First-principles data

According to r2SCAN+U, Cr2Ti3Nb(PO4)6 (P1) has a P–O nearest-neighbor distance of 1.50 Å, a Nb–O nearest-neighbor distance of 1.92 Å, a Ti–O nearest-neighbor distance of 1.96 Å and a Cr–O nearest-neighbor distance of 2.10 Å. At the r2SCAN+rVV10 level, BiSr4SbO (I4mm, No. 107) shows a Sr–O nearest-neighbor distance of 2.49 Å, a Sr–Sb nearest-neighbor distance of 3.28 Å and a Sr–Bi nearest-neighbor distance of 3.46 Å. At the r²SCAN level, RhBa2SbO6 (Fm-3m, No. 225) shows a Sb–O nearest-neighbor distance of 1.98 Å, a Rh–O nearest-neighbor distance of 2.08 Å and a Ba–O nearest-neighbor distance of 2.87 Å. At the r²SCAN level, Pt2Cu2ZnGa2 (C2/m) shows a minimum Cu–Cu interatomic distance of 2.55 Å, a Pt–Ga nearest-neighbor distance of 2.56 Å and a Pt–Zn nearest-neighbor distance of 2.64 Å. According to r2SCAN+U, Li4MnCl6F (I-4m2) has a Li–F nearest-neighbor distance of 1.87 Å, a Li–Cl nearest-neighbor distance of 2.30 Å and a Mn–Cl nearest-neighbor distance of 2.33 Å. At the r2SCAN+U level, PaNi2K3O6 (C2/m, No. 12) shows a Ni–O nearest-neighbor distance of 2.16 Å, a Pa–O nearest-neighbor distance of 2.19 Å and a K–O nearest-neighbor distance of 2.63 Å. According to r²SCAN, Cu3AgLi4F12 (Im-3, No. 204) has a Cu–F nearest-neighbor distance of 1.85 Å, a Li–F nearest-neighbor distance of 1.99 Å and an Ag–F nearest-neighbor distance of 2.66 Å. At the r2SCAN+rVV10 level, SnBiCsI6 (P312, No. 149) shows a Bi–I nearest-neighbor distance of 3.09 Å, a Sn–I nearest-neighbor distance of 3.17 Å and a Cs–I nearest-neighbor distance of 3.75 Å. According to r²SCAN, Chevrel-phase Mo6US8 has a Mo–S nearest-neighbor distance of 2.40 Å and a U–S nearest-neighbor distance of 2.75 Å. According to r²SCAN, BaLiNaGeS4 (I-4, No. 82) has a Ge–S nearest-neighbor distance of 2.22 Å, a Li–S nearest-neighbor distance of 2.47 Å, a Na–S nearest-neighbor distance of 2.76 Å and a Ba–S nearest-neighbor distance of 3.28 Å. At the r²SCAN level, Au2SbP2 (C2/m, No. 12) shows a minimum P–P interatomic distance of 2.20 Å, an Au–P nearest-neighbor distance of 2.36 Å and a Sb–P nearest-neighbor distance of 2.60 Å. According to r²SCAN, CaNa4P6O18 (C2/c, No. 15) has a P–O nearest-neighbor distance of 1.48 Å, a Ca–O nearest-neighbor distance of 2.34 Å and a Na–O nearest-neighbor distance of 2.35 Å. At the r2SCAN+rVV10 level, C12H5N5O2S6 (P-1) shows a C–H nearest-neighbor distance of 1.08 Å, an O–N nearest-neighbor distance of 1.23 Å, a C–N nearest-neighbor distance of 1.33 Å, a minimum C–C interatomic distance of 1.34 Å, a N–S nearest-neighbor distance of 1.61 Å and a C–S nearest-neighbor distance of 1.72 Å. According to r²SCAN, Rh3AuGa2 (P4/mmm) has a Rh–Ga nearest-neighbor distance of 2.51 Å and a Rh–Au nearest-neighbor distance of 2.84 Å. According to r²SCAN, AlZnAu2Sr (I-4m2, No. 119) has an Au–Al nearest-neighbor distance of 2.60 Å, an Au–Zn nearest-neighbor distance of 2.60 Å and a Sr–Au nearest-neighbor distance of 3.38 Å. According to r²SCAN, Al3Pt12V (P4/mmm, No. 123) has a Pt–Al nearest-neighbor distance of 2.71 Å, a minimum Pt–Pt interatomic distance of 2.74 Å and a V–Pt nearest-neighbor distance of 2.74 Å. At the r2SCAN+rVV10 level, RhBi4 (P4/nbm) shows a Rh–Bi nearest-neighbor distance of 2.88 Å. At the r²SCAN level, Y2Hf5Ir3 (Cmc21) shows a Hf–Ir nearest-neighbor distance of 2.65 Å, an Y–Ir nearest-neighbor distance of 2.80 Å and an Y–Hf nearest-neighbor distance of 3.16 Å. At the r2SCAN+rVV10 level, C19H14N2 (P-1, No. 2) shows a C–H nearest-neighbor distance of 1.08 Å, a C–N nearest-neighbor distance of 1.16 Å and a minimum C–C interatomic distance of 1.38 Å. According to r²SCAN, RhLaAsF (P4/nmm, No. 129) has a Rh–As nearest-neighbor distance of 2.48 Å and a La–F nearest-neighbor distance of 2.59 Å. At the r2SCAN+rVV10 level, SnPbAg2Cl6 (R3, No. 146) shows an Ag–Cl nearest-neighbor distance of 2.60 Å, a Sn–Cl nearest-neighbor distance of 2.72 Å and a Pb–Cl nearest-neighbor distance of 2.82 Å. According to r²SCAN, Zr6PtBi2 (P-62m) has a Zr–Pt nearest-neighbor distance of 2.71 Å and a Zr–Bi nearest-neighbor distance of 3.06 Å. According to r2SCAN+rVV10, U2H2IBr3 (P3m1) has a U–H nearest-neighbor distance of 2.32 Å, a U–Br nearest-neighbor distance of 3.02 Å and a H–I nearest-neighbor distance of 3.18 Å. At the r2SCAN+rVV10 level, Ba6PN2I3 (C2/m, No. 12) shows a Ba–N nearest-neighbor distance of 2.81 Å, a Ba–P nearest-neighbor distance of 3.13 Å and a Ba–I nearest-neighbor distance of 3.50 Å.